Compound, Space group, Case, Functional, Result
copper (Cu), "Fm-3m, no. 225", "atomic O_ads on the (111) face, unreconstructed (557) slab with close-packed, square-faceted steps and 12.4 Å terraces, 1 O per 7.6 Å of step length, occupying a 3-fold hcp hollow just below the step with 2 terrace and 1 step-foot Cu neighbors", DFT (PBEsol), vertical position with respect to the bulk-terminated step edge (positive upward) -0.87 angstrom; Δx from the unrelaxed step edge (+x towards the lower terrace) 3.04 angstrom; minimum O-Cu distance 1.87 angstrom
ruthenium (Ru), "P63/mmc, no. 194", "atomic N_ads on the (0001) face, dense-packed B step with triangular microfacets, non-reconstructed (01-19) vicinal with an A-B-A-B step sequence and 10.5 Å mean step spacing, fcc-site N* at the step, bound to 2 Ru_edge and 1 Ru_terrace, one every 8.1 Å of step", DFT (PBEsol), vertical position with respect to the bulk-terminated step edge (positive upward) 1.17 angstrom; Δx from the unrelaxed step edge (+x towards the lower terrace) -0.60 angstrom; minimum N-Ru distance 1.90 angstrom
Mo, Im-3m, "solute Cu on the (110) surface, unreconstructed, with the step along [1-11], on the vicinal (5 4 -1) surface with terraces 11.5 Å wide, one Cu per 8.1 Å of step, with Cu in place of a top-layer Mo atom at the step's foot", DFT (PBEsol), vertical position with respect to the bulk-terminated step edge (positive upward) -2.15 angstrom; Δx from the unrelaxed step edge (+x towards the lower terrace) 1.40 angstrom; minimum Cu-Mo distance 2.69 angstrom